- Co₄B₃ [C2/c, No. 15]: PBEsol cell volume per atom 8.0 Å3/atom